Simulation summary

Compound	Space group	System	Functional	Remark	Result
CuAlSTe	I2₁2₁2₁, No. 24	As_S defect, substituted fraction x = 1/8	PBEsol+D3(BJ)	doubtful: it includes the strain energy of another functional's geometry	ΔE_sub 1.91 eV
Mg₂Si	Pnma, No. 62	Ba_Mg defect (12-fold site), substituted fraction x = 1/16	DFT (r2SCAN)	-	DOS near EF (about ±0.4 eV) 0.246 states/eV per atom
Hf₃ZrC₂N₂	R3m, No. 160	Vac_Hf⁰ defect (site 3 of 3), 32-site supercell	DFT (r2SCAN)	-	avg. 1NN radial relaxation around the defect (+ outward, − inward) 0.108 angstrom; maximum change in position of a host atom 0.125 angstrom
Au₆Ag₅In	-	(001) thin film, ~12 Å slab cut parallel to {110} of the tetragonal parent structure, with Hg occupying the outermost Au sites	hybrid DFT (HSE06)	-	calculated band gap Eg 0.00 eV
(112̄0) CaAl2Si2-type BaMg₂As₂ surface	P3̄m1, No. 164	13.4 Å slab	r2SCAN+rVV10	-	calculated minimum direct band gap 1.715 eV
InAu₇Ge₂	I4/mmm, No. 139	-	MACE-MPA-0 (machine-learned potential)	-	formation energy -0.01 eV atom⁻¹
Co₃Sn₇	Im3̄m, No. 229	Vac_Sn⁰ defect (7-fold site), 40-atom supercell, Co-rich conditions	DFT-PBEsol	doubtful	ΔEf -0.14 eV
(112̄0) MoAlN₂ surface	P3m1, No. 156	7.5 Å slab	hybrid DFT (HSE06)	-	DOS near EF (about ±0.2 eV) 0.092 states/eV per atom